First-principles data

Formula & Symmetry & System & Functional & Remark & Result & experiment \\
\hline
a-InGaZnO₄ (low density, 5.53 g/cc) & - & In atom (bonded to 5 O; to 4 O without the defect; 3.46 Å from the defect) at an O vacancy holding one H (charge -1; as H on metal; the missing O was bonded to 3 In and 1 Zn; nearest metals Zn at 2.1 Å, In at 2.3 Å, In at 2.5 Å, In at 2.5 Å and In at 2.8 Å) & LAK on r²SCAN geometries & such values missed their lab check, which had only other elements; a learned potential made the glass; it may ionize in a larger cell; metals trap two of the electrons, and in HSE06 such forms are almost never as stable as charge +1 & ¹¹⁵In quadrupole coupling C_Q (eQV_zz/h) -177 MHz & - \\
mixed H/Br-terminated Ge(100)-(2×1), made from the one-H-per-dimer-atom surface by replacing 1.6 H per nm² with Br & - & removal of one surface atom as GeBr(g), 1.28 nm² cell & RPBE//r²SCAN+rVV10 & not checked against measurements; an upper bound & removal energy at the easiest site found, with any ligands taken from the surface 3.81 eV & - \\
divanadium nitride & No. 162 & - & optB86b-vdW on r²SCAN geometries & - & E_form -1.09 eV per atom & formation enthalpy = -264.5 kJ/mol, or -0.9138 eV/atom (298 K) \\
rutile SnO2 & P42/mnm & Ta on Sn's site next to a vacancy of Sn, in the lowest form on its migration path & r²SCAN & not checked against measurements & relaxation volume in charge state -3 with the Fermi level at the valence band maximum 7.3 Å^3; relaxation volume of the defect with charge -3, electron chemical potential at the CBM -18.4 Å^3 & - \\